Computed values

Calculations on ordered CdS0.4Se0.4Te0.2 [R3m, no. 160] with r²SCAN yield a lowest optical phonon at the zone centre (negative if imaginary) of 22.21 cm⁻¹. Calculations on AlMoZn2 [P4/mmm, no. 123] (strained +4.5% in shear between [100] and [001]) with GGA-PBEsol yield a lowest optical phonon at the zone centre (negative if imaginary) of 166.2 cm⁻¹.